First-principles data

crystal  symmetry  case  method  remark  result
Si₅GeC₄  No. 44  under uniaxial strain of -1% in the [100] direction  r²SCAN  -  average DOS within approximately ±0.2 eV of the Fermi level 0.080 states/eV per atom; energy difference ΔE with respect to the unstrained lattice 1.061 meV/atom; uniaxial stress (+ tensile, − compressive) -2.566 GPa
NiAgCu₅  No. 160  biaxially strained by +2% in the (0001) plane, cell otherwise fixed  r²SCAN  -  average DOS within approximately ±0.2 eV of the Fermi level 0.436 states/eV per atom; average of the two in-plane principal stresses (tension taken as positive) 6.494 GPa
PdIn  Pm-3m  -  r²SCAN  -  average DOS within approximately ±0.2 eV of the Fermi level 0.310 states/eV per atom; average electron speed at the Fermi level 11.15 10⁵ m/s
ditungsten boride  No. 140  under uniaxial strain of -0.75% in the [001] direction  MS-PBEl  -  average DOS within approximately ±0.2 eV of the Fermi level 0.575 states/eV per atom
Zr₃O  No. 182  at a pressure of 20 GPa  HSE06  -  average DOS within approximately ±0.2 eV of the Fermi level 0.351 states/eV per atom
Ti₂SiGe₃  No. 5  -  LAK  -  average DOS within approximately ±0.2 eV of the Fermi level 0.328 states/eV per atom
La₃Cu₂Sn₄  No. 12  biaxially strained by +2% in the (100) plane, cell otherwise fixed  LDA  -  average DOS within approximately ±0.2 eV of the Fermi level 0.432 states/eV per atom
In3Sc2P5  R-3m  -  vdW-DF3-opt1  -  average DOS within approximately ±0.2 eV of the Fermi level 0.231 states/eV per atom
CoNi4Cu3  P2/m  +1% biaxial strain in the (001) plane  PBEsol  -  average DOS within approximately ±0.2 eV of the Fermi level 1.138 states/eV per atom; spin polarization near the Fermi level -60.46 %; highest spin magnetic moment among all atomic sites 1.752 μ_B; energy difference ΔE with respect to the unstrained lattice 2.616 meV/atom; average of the two in-plane principal stresses (tension taken as positive) 3.891 GPa
Hf₅Ru₄Co  No. 123  -  BLYP  -  average DOS within approximately ±0.2 eV of the Fermi level 0.433 states/eV per atom
TiWMn  No. 107  biaxially strained by -1% in the (110) plane  r²SCAN  -  average DOS within approximately ±0.2 eV of the Fermi level 0.401 states/eV per atom; average electron speed at the Fermi level 5.600 10⁵ m/s; energy difference ΔE with respect to the unstrained lattice 3.523 meV/atom; average of the two in-plane principal stresses (tension taken as positive) -3.900 GPa
sulfur  No. 139  -  HSE06+D3(BJ)  -  average DOS within approximately ±0.2 eV of the Fermi level 0.244 states/eV per atom; average electron speed at the Fermi level 11.53 10⁵ m/s
Sr₄Zn  No. 139  biaxially strained by -1.2% in the (100) plane  LDA  -  average DOS within approximately ±0.2 eV of the Fermi level 0.815 states/eV per atom; energy difference ΔE with respect to the unstrained lattice 2.062 meV/atom; average of the two in-plane principal stresses (tension taken as positive) -0.696 GPa
MnFe₃PtNi  No. 25  -  HSE06  -  average DOS within approximately ±0.2 eV of the Fermi level 0.292 states/eV per atom; spin polarization near the Fermi level -33.18 %; highest spin magnetic moment among all atomic sites 3.707 μ_B
WPd4  I4/m  -  EV93  doubtful: the average over energy may be far from the value at the Fermi level itself, and can even change the other way  average DOS within approximately ±0.2 eV of the Fermi level 0.750 states/eV per atom
arsenic monosulfide  No. 186  -  PBEsol+D3  -  average DOS within approximately ±0.2 eV of the Fermi level 0.833 states/eV per atom; average electron speed at the Fermi level 3.668 10⁵ m/s
CrB-type zirconium monosilicide  -  under uniaxial strain of -3% in the [001] direction  r²SCAN+D3(BJ)  -  average DOS within approximately ±0.2 eV of the Fermi level 0.239 states/eV per atom; average electron speed at the Fermi level 5.399 10⁵ m/s; energy difference ΔE with respect to the unstrained lattice 10.72 meV/atom; uniaxial stress (+ tensile, − compressive) -6.711 GPa
HfTi₄C₄P  No. 139  -  r²SCAN  -  average DOS within approximately ±0.2 eV of the Fermi level 0.222 states/eV per atom
Fe₄Co₄PtNi  No. 38  under uniaxial strain of -3% in the [001] direction  PBEsol  -  average DOS within approximately ±0.2 eV of the Fermi level 1.143 states/eV per atom; spin polarization near the Fermi level -34.77 %; highest spin magnetic moment among all atomic sites 2.600 μ_B; energy difference ΔE with respect to the unstrained lattice 4.739 meV/atom; uniaxial stress (+ tensile, − compressive) -3.885 GPa
Ca₂Pd₃AgGa₄  No. 115  biaxially strained by +1% in the (001) plane  mBEEF  -  average DOS within approximately ±0.2 eV of the Fermi level 0.520 states/eV per atom
Mn₄CoAl₅  No. 123  biaxially strained by +0.5% in the (001) plane  WC  -  average DOS within approximately ±0.2 eV of the Fermi level 0.484 states/eV per atom; spin polarization near the Fermi level -30.61 %; highest spin magnetic moment among all atomic sites 2.402 μ_B
Ta2W3Mo2  R-3m  +2% biaxial strain in the (0001) plane  HSE06  -  average DOS within approximately ±0.2 eV of the Fermi level 0.338 states/eV per atom; energy difference ΔE with respect to the unstrained lattice 15.91 meV/atom; average of the two in-plane principal stresses (tension taken as positive) 7.810 GPa
Ta₂WMoN₄  No. 156  at a pressure of 4 GPa  r²SCAN  -  average DOS within approximately ±0.2 eV of the Fermi level 0.289 states/eV per atom
FePt₄Zn  No. 123  biaxially strained by -1.5% in the (001) plane  r²SCAN  -  average DOS within approximately ±0.2 eV of the Fermi level 0.485 states/eV per atom; spin polarization near the Fermi level -28.10 %; highest spin magnetic moment among all atomic sites 3.338 μ_B; orbital part of the moment on the most strongly magnetic element 0.047 μ_B; average of the two in-plane principal stresses (tension taken as positive) -4.350 GPa